Calculated properties

When the Pd₂AuSn₄(101̄1) surface (R3̄m) (slab thickness = 11.2 Å) is calculated with HSE, the calculated band gap is 0.00 eV.
We ran HISS on CaNi₂Ga (P6₃/mmc) and found that its calculated band gap is 0.00 eV.
When Be₄Si₄SbNAs₆ (P1) is calculated with evGW@r2SCAN, the calculated band gap is 0.65 eV.
When TiSiO₄ (P4̄2₁m) is calculated with GW (G₀W₀@r2SCAN), the calculated band gap is 3.57 eV.
When the ordered Hg₀.₅Zn₀.₅S₀.₇₅Te₀.₂₅(112̄0) surface (P3m1) (slab thickness = 6.1 Å) is calculated with HSE, the calculated band gap is 2.20 eV.
When K4CdBi2 (R-3m) is calculated with N12-SX, the calculated band gap is 0.84 eV.
When a (100) film of Pt₂ZnGa₂ (ca. 14 Å thick, in the ordered crystal's own setting, outermost Ga sites occupied by In) is calculated with HSE, the calculated band gap is 0.00 eV.
When SnF3 (Fm-3m) is calculated with r²SCAN, the calculated band gap is 3.28 eV.
When ScMn2C2 (Fddd) is calculated with HSE12s, the calculated band gap is 0.00 eV.
When the (010) surface of HgZnS2 (Pmc21) (6.9 Å film) is calculated with TASK, the calculated band gap is 2.27 eV.
We ran HSE03+SOC on the (110) surface of In2SnS (I-42d) (4.4 Å film) and found that its calculated band gap is 1.42 eV.
When the CsCo₂P₂(100) surface (I4/mmm) (slab thickness = 5.5 Å) is calculated with HSE, the calculated band gap is 0.00 eV.
When the ordered In₀.₂₅Ga₀.₇₅P₀.₇₅Sb₀.₂₅(112̄0) surface (P3m1) (slab thickness = 6.0 Å) is calculated with HSE, the calculated band gap is 1.29 eV.
When Sn3PtS7Te (R3m) is calculated with HSE03, the calculated band gap is 0.85 eV.
When the La₂Si₂O₇(110) surface (C2/m) (slab thickness = 17.0 Å) is calculated with HSE, the calculated band gap is 5.36 eV.
We ran HSE12 on the Ag₂SO₃(001) surface (P2₁/c) (slab thickness = 4.7 Å) and found that its calculated band gap is 4.02 eV. In experiments on bulk Ag2SO3 (P21/c), the optical gap is 3.31 eV (powder, UV-vis diffuse reflectance).
When MgHg₂Te₃ (Imm2) is calculated with PBEsol+D3(BJ) (remark: doubtful: the gap is so narrow that the bands may be crossed or inverted), the calculated band gap is 0.13 eV.
When ordered Cs₀.₅Rb₀.₅Au (Amm2) is calculated with HSEsol+SOC, the calculated band gap is 0.18 eV.
We ran GW (G₀W₀@r2SCAN) on the Ca₂RuH₆(111) surface (Fm3̄m) (slab thickness = 16.4 Å) and found that its calculated band gap is 4.05 eV.
When the Ge₂Si(101) surface (I4₁/amd) (H-terminated 11.6 Å slab) is calculated with HSE06@PBE, the calculated band gap is 1.62 eV.
When the RuRhAlSi(110) surface (F4̄3m) (slab thickness = 4.2 Å) is calculated with HSE, the calculated band gap is 0.00 eV.
When Ag₃AuHg₄S₄ (P1̄) is calculated with evGW0@r2SCAN, the calculated band gap is 1.59 eV.
When the Ga₃B₂NP₄(112̄0) surface (R3m) (slab thickness = 5.2 Å) is calculated with WC, the calculated band gap is 0.00 eV.
We ran HSE06+D3(BJ) on GaSe (Cmcm) and found that its calculated band gap is 1.69 eV. Experiment gives GaSe (phase not stated) a band gap of 2.01 eV.